aluminium phosphide [#216], under uniaxial tension along [100], all other stress components relaxed
functional: r2SCAN meta-GGA
remark: past the first instability in r2SCAN
ε_trans along [010] at ε_axial = +32.5%: -5.1 %
ε_trans along [010] at ε_axial = +35%: -5.3 %
ε_trans along [010] at ε_axial = +37.5%: -6.0 %
ε_trans along [010] at ε_axial = +40%: -7.0 %

Si0.75Ge0.25(001)/SiO2 interface with Si0.75Ge0.25 pseudomorphically strained to Si, Si dangling bond (backed by two Si and one Ge, a centre of the Pb family) near the interface, 0.9 Å into the Si0.75Ge0.25 from interface 1, total charge 0, reaction: Si-H + H2S → Si-SH + H2
functional: r2SCAN+rVV10
remark: one path at one site in one model; the products have a lower arrangement; not checked against measurements
ETS − EFS: 1.04 eV

reaction [Co(H2O)6]²⁺ + C7H5O2⁻ ⇌ [Co(C7H5O2)(H2O)5]⁺ + H2O in aqueous solution, ligand, in any protonation state: benzoate
functional: LC-ωPBE-D3(BJ)/SMD//B3LYP-D4 with no outer waters
remark: the same calculation in ωB97M-V/SMD missed its lab check; the method's mean absolute error on like measurements is 10.4 log units
common logarithm of the equilibrium binding constant at 25 °C: 6.2

chlorine-passivated Si(100)-2×1 surface with one chlorine atom on each dimer atom, etch step (*O)(*Si)(*SiCl)SiCl + HCl(g) → (*O)(*Si)SiCl2 + *SiHCl (HCl breaking the Si-Si dimer bond; O inserted in one of its back bonds), 1.18 nm² surface cell
functional: r2SCAN+rVV10
remark: its k-points omit Γ, so the gap may be too wide
highest occupied level of the slab relative to the vacuum level before reaction: -6.27 eV
energy of the lowest unoccupied state of the initial slab, referenced to vacuum: -4.56 eV
position of the slab's highest occupied electronic level after the step and loss of any gaseous product (vacuum level set to zero): -6.25 eV
position of the slab's lowest empty electronic level after the step and loss of any gaseous product (vacuum level set to zero): -4.54 eV

hydrogen interstitial (H_i) in low-density amorphous InGaZnO4, density 5.24 g/cc, realization no. 1 of the 168-atom cell
functional: HSE06 + transition-state theory with r2SCAN prefactors
remark: a learned potential made the glass; the activation energy is too high, to judge by measurements
base-10 logarithm of the defect diffusivity in cm²/s at 100 °C in the +1 charge state: -16.4
base-10 logarithm of the defect diffusivity in cm²/s at 200 °C in the +1 charge state: -13.3
base-10 logarithm of the defect diffusivity in cm²/s at 300 °C in the +1 charge state: -11.2
base-10 logarithm of the defect diffusivity in cm²/s at 400 °C in the +1 charge state: -9.8

product complex of the gas-phase silylation Ni(dmap)2 + Si2H6 → Ni(SiH3)(dmap) + SiH3OCH(CH2N(CH3)2)(CH3), singlet; dmap: 1-dimethylamino-2-propoxide
functional: ωB97X-V
remark: spin-contaminated
Si–O separation for the bond created by the reaction: 1.70 Å
Mayer bond order of the Si–O bond formed in the reaction: 0.93

SrF2(111) surface, reaction Sr(NMe2)* + F* → Sr vacancy + SrF(NMe2)(g) at a top Sr atom (originally bonded to 7 F), 1.29 nm² surface cell
functional: RPBE//r2SCAN+rVV10
remark: not checked against measurements
E_des(etch product): 4.10 eV

an extra Co atom in amorphous Sc2O3, charge 0, mean over cells
functional: r2SCAN meta-GGA
remark: a learned potential made the glass
Bader net charge qB of Co at the initial site of the migration path: 0.30 e
net spin moment at the initial site of the migration path: 1 μ_B
distance between Co and the closest neighboring atom in the initial configuration for migration: 1.87 Å
strain energy of the amorphous host at the initial state of the hop: 1.17 eV

surface reaction TiCl* → Ti* + Cl* on the Si/Ti-terminated Ti5Si3(0001) surface
functional: rev-vdW-DF2
remark: this method puts whole depositions too far uphill; the program warned about an electronic state
surface reaction energy ΔE, each adsorbate in its own cell: -0.40 eV

In-Ga-Zn oxide (amorphous, 4:1:1 metal atomic ratio), O atom (neighbours In at 2.18 Å (which has 5 O), In at 2.26 Å (5 O), In at 2.31 Å (6 O), In at 2.35 Å (5 O); 2.15 Å from the defect) at an O vacancy (charge +2; the missing O was bonded to 2 In and 1 Zn; nearest metals Zn at 1.9 Å, In at 1.9 Å, In at 2.3 Å, In at 3.1 Å and In at 3.2 Å), broadening width 1 eV, energies corrected to reproduce the experimental peak in ZnO
functional: r2SCAN with half a core hole
remark: not checked against measurements; a learned potential made the glass
cross section at the 1st of 3 maxima in the O K-edge NEXAFS spectrum: 1.26 Mb
O K-edge XANES peak height (absolute cross section, 2nd of 3 peaks): 1.00 Mb
O K-edge absorption cross section at the 3rd of 3 peaks: 0.38 Mb

In_2 cluster on uncovered β-Mo2N(001), lowest in energy among the flat-lying isomers
functional: DFT (PBEsol)
shortest In-In distance in the cluster: 3.13 Å
min. distance to a surface nitrogen atom: 2.31 Å
net Bader charge of the cluster: 0.09 e
μ_spin(cluster), Hirshfeld: 0.0 μ_B
cluster–support adhesion energy, E_adh (gas-phase cluster fixed in the adsorbed geometry as reference, positive for binding): 4.79 eV

a free-standing (001) film of 6 cation layers cut from monoclinic (P21/c) HfO2, 2×1 cell, bare, doped with 1 Ce for Hf per 53 Å² cell, dopants in the second cation layer
functional: one-shot HSE06 on r2SCAN+rVV10 orbitals and geometries
remark: not checked against measurements; the k-mesh can miss a band edge
ionisation energy I for the face near the dopant sites: 8.15 eV
ionisation energy of the far face: 8.17 eV
electron affinity of the surface near the dopants: 3.54 eV
electron affinity Eea of the film face away from the dopants: 3.57 eV
calculated energy gap (counting any surface states): 4.61 eV

adlayer of RuCp on Al/Ru-terminated RuAl(110), surface cell area 1.77 nm²
functional: rev-vdW-DF2
remark: not checked against measurements
average formation energy per adsorbate with respect to solid Ru, CH4 gas and H2 gas, 0.6 adsorbates/nm²: 4.90 eV
average formation energy per adsorbate with respect to solid Ru, CH4 gas and H2 gas, 1.1 adsorbates/nm²: 4.89 eV
average formation energy per adsorbate with respect to solid Ru, CH4 gas and H2 gas, 1.7 adsorbates/nm²: 4.92 eV
average formation energy per adsorbate with respect to solid Ru, CH4 gas and H2 gas, 2.3 adsorbates/nm²: 4.95 eV
average formation energy per adsorbate with respect to solid Ru, CH4 gas and H2 gas, 2.8 adsorbates/nm²: 5.05 eV
average formation energy per adsorbate with respect to solid Ru, CH4 gas and H2 gas, 3.4 adsorbates/nm²: 5.11 eV

4H-SiC [P63mc], Sc on Si's site next to a vacancy of C, on the hexagonal site of C and the quasi-cubic site of Si, net spin 0 μB at charge +1 and 1 μB at charge 0
functional: HISS + one-dimensional multiphonon theory with HSE06 coupling
remark: other routes probably dominate; such values missed their lab check badly, and real capture can be far faster
direct nonradiative multiphonon hole capture cross section at T = 300 K, initial charge state 0: 1.7e-21 cm²

zirconium orthosilicate [#141], N replacing O, charge +2, spin 1/2, about C1 symmetry, nucleus: Zr with 7 O at 2.02 to 2.45 Å and 1 N at 2.21 Å, 2.21 Å from the atom with the most spin
functional: PBEsol on HSE06 geometries
remark: a lower, rearranged state exists; the isotropic part lacks core polarization
b(⁹¹Zr) (axial hf coupling, A∥ = a + 2b): -0.79 MHz

amorphous Ga-Zn oxide (Ga:Zn = 2:1), O atom (neighbours Ga at 1.83 Å (which has 4 O), Ga at 1.86 Å (4 O), Ga at 1.89 Å (4 O)), defect-free, quenched sample 2, 1 eV broadening, energy scale calibrated to ZnO's measured peak
functional: r2SCAN with a full core hole
remark: not checked against measurements; a learned potential made the glass
maximum cross section σ_max of the sole O K-edge absorption peak: 1.45 Mb